- amorphous InGaZnO4 of low density (4.75 g/cm³), H atom (neighbours Ga at 1.54 Å (which has 3 O), Zn at 2.00 Å (4 O); nearest O at 2.47 and 2.75 Å; H at 2.19 Å) at an O vacancy holding two H (charge 0; as two H on metals; the missing O was bonded to 2 In, 1 Ga and 1 Zn; nearest metals Zn at 2.0 Å, Ga at 2.4 Å, In at 2.5 Å, In at 2.5 Å and Ga at 3.3 Å): LAK on r²SCAN geometries (remark: such values missed their lab check, which had only other elements; a learned potential made the glass) ²H quadrupole coupling constant C_Q 0.099 MHz, EFG asymmetry parameter η 0.01